Computed values

| formula | symmetry | functional | result |
|---|---|---|---|
| C12H8CuN8NiO4 | C2/c, #15 | r²SCAN+rVV10 | site moments (Cu) 0.62 μB; site moments (Ni) 1.60 μB |
| FrPu2F8 | C2/m, #12 | r2SCAN meta-GGA | site moments (Pu) 4.02 μB |
| Fe2Ni9Au | P4/mmm, #123 | r2SCAN meta-GGA | site moments (Fe) 3.15 μB; site moments (Au) 0.04 μB |
| Y8Ni2Pd | C2/m, #12 | r2SCAN meta-GGA | site moments (Pd) 0.04 μB |
| MnNi14Ir | Amm2, #38 | r2SCAN meta-GGA | site moments (Mn) 3.45 μB; site moments (Ir) 0.48 μB |
| CaCoC | P-1 | r2SCAN meta-GGA | site moments (Co) 0.24 μB |
| VCrRuAl | F-43m, #216 | r2SCAN meta-GGA | site moments (V) -1.09 μB; site moments (Cr) 2.63 μB; site moments (Ru) 0.33 μB |
| WRhPt4 | Pmmm | r2SCAN meta-GGA | site moments (Rh) 0.88 μB |
| CoZnSn | P21/m | r2SCAN meta-GGA | site moments (Co) 1.35 μB |
| Sc3Co2ZnIn3 | P-6 | r2SCAN meta-GGA | site moments (Sc) 0.12 μB |
| Rb4Ce3InSe8 | R-3m | r²SCAN+rVV10 | site moments (Ce) 0.97 μB |
| Rb2Co2NpS4 | C2/m, #12 | r2SCAN meta-GGA | site moments (Co) 2.08 μB; site moments (Np) -3.44 μB |
| USeS | Pnma, #62 | r2SCAN meta-GGA | site moments (U) 1.93 μB; site moments (Se) -0.08 μB; site moments (S) -0.06 μB |
| RhGeRuO6 | P42nm | r2SCAN meta-GGA | site moments (Rh) -0.21 μB; site moments (Ru) 0.79 μB |
| RbMg2PuCl8 | P-1, #2 | r²SCAN+rVV10 | site moments (Pu) 4.70 μB |
| Li3Y2PuS6 | C2/m, #12 | r2SCAN meta-GGA | site moments (Pu) 4.70 μB |
| Eu2Pt2In | C2/c, #15 | r2SCAN meta-GGA | site moments (Eu) 6.79 μB; site moments (Pt) -0.05 μB |
| NiCr5S8 | P2/m, #10 | r2SCAN meta-GGA | site moments (Ni) -1.19 μB |
| Am2(CN2)3 | C2/m, #12 | r2SCAN meta-GGA | site moments (Am) 5.52 μB |
| CrNi2 | I4/mmm | r2SCAN meta-GGA | site moments (Ni) 0.32 μB |
| Tl3YNp2Se6 | C2/m, #12 | r²SCAN+rVV10 | site moments (Np) 3.71 μB |
| LaCuP | P-6m2, #187 | r2SCAN meta-GGA | site moments (La) 0.20 μB |
| C14H11EuN2O11 | P-1 | r²SCAN+rVV10 | site moments (Eu) 5.98 μB |
| Nb2CoNi3 | P63/mmc, #194 | r2SCAN meta-GGA | site moments (Nb) 0.23 μB; site moments (Co) 1.59 μB; site moments (Ni) 0.35 μB |
| LiBaNpF8 | P1 | r²SCAN+U | site moments (Np) 1.75 μB |
| SrCo2Sb2 | I4/mmm | r2SCAN meta-GGA | site moments (Co) 1.04 μB |
| Rb2Cu2PuTe4 | C2/m, #12 | r²SCAN+rVV10 | site moments (Cu) -0.05 μB; site moments (Pu) 4.71 μB |
| Cs3PuO4(OH)2·3H2O | C2/c, #15 | r2SCAN meta-GGA | site moments (Pu) 0.94 μB |
| CmAs | Fm-3m, #225 | r²SCAN+rVV10 | site moments (Cm) 6.80 μB; site moments (As) -0.12 μB |
| La2AgGa | P4/mmm, #123 | r2SCAN meta-GGA | site moments (La) 0.11 μB |
| RbTl2PuI6 | R3, #146 | r²SCAN+U | site moments (Pu) 4.93 μB |
| Pu3SeI7 | P3m1 | r²SCAN+rVV10 | site moments (Pu) 4.81 μB; site moments (Se) -0.11 μB |